DFT results

compound & symmetry & case & theory & result \\
\hline
L10 PtPd & P4/mmm & -1.5% biaxial strain in the (001) plane & MACE-MPA-0 (machine-learned potential) & ΔE vs. the undeformed cell 4.751 meV atom⁻¹; mean biaxial stress (tension positive) -3.439 GPa \\
InGa$_{5}$As$_{3}$Sb$_{3}$ & Cm & +2.25% [100]/[010] shear strain & GGA-PBEsol & ΔE vs. the undeformed cell 1.139 meV atom⁻¹; shearing stress 0.615 GPa \\
In$_{3}$GaAsSb$_{3}$ & Pmm2 & +1.8% [100]/[010] shear strain & PET-MAD-S 1.6 (machine-learned potential) & ΔE vs. the undeformed cell 0.488 meV atom⁻¹; shearing stress 0.279 GPa \\
Hg$_{6}$S$_{2}$Se$_{3}$Te & P3m1 & +1% biaxial strain parallel to (0001) & PET-OMAD-S+D3(BJ) (machine-learned potential) & ΔE vs. the undeformed cell 1.441 meV atom⁻¹; mean biaxial stress (tension positive) 0.800 GPa \\
Mo4IrPt2Ag & Pmm2 & +1.5% biaxial strain in the (001) plane & MACE-MPA-0 (machine-learned potential) & ΔE vs. the undeformed cell 10.56 meV atom⁻¹; mean biaxial stress (tension positive) 7.038 GPa \\
WMo5N6 & C2/m & +1% uniaxial strain along [010] & PET-OMAD-S (machine-learned potential) & ΔE vs. the undeformed cell 1.056 meV atom⁻¹; uniaxial stress σ (positive in tension) 3.489 GPa \\
Ga4Al3P7 & R3m & -1% biaxial strain in the (0001) plane & PET-OMat-S (machine-learned potential) & ΔE vs. the undeformed cell 2.385 meV atom⁻¹; mean biaxial stress (tension positive) -1.868 GPa \\
rhombohedral Li2MoO6Ti & R3 & biaxial ε∥ = +1.5%, (11-20) plane & PET-OMAD-S+D3(BJ) (machine-learned potential) & ΔE vs. the undeformed cell 3.327 meV atom⁻¹; mean biaxial stress (tension positive) 3.532 GPa \\
Ta2TiVC4 & Pmmm & -1.6% biaxial strain in the (010) plane & PET-OMat-S (machine-learned potential) & ΔE vs. the undeformed cell 11.86 meV atom⁻¹; mean biaxial stress (tension positive) -11.74 GPa \\
Ni6In2BiSb & Pmm2 & -1% biaxial strain in the (100) plane & PET-OMat-S (machine-learned potential) & ΔE vs. the undeformed cell 1.739 meV atom⁻¹; mean biaxial stress (tension positive) -1.771 GPa \\
Nb$_{2}$WTiO$_{8}$ & Pm & +0.8% biaxial strain parallel to (001) & MACE-MPA-0 (machine-learned potential) & ΔE vs. the undeformed cell 0.726 meV atom⁻¹; mean biaxial stress (tension positive) 1.234 GPa \\
ordered AlAs$_{0.5}$P$_{0.5}$ & P$\bar{4}$m2 & uniaxial strain ∥ [110]: -1% & r²SCAN & ΔE vs. the undeformed cell 0.597 meV atom⁻¹; uniaxial stress σ (positive in tension) -0.849 GPa \\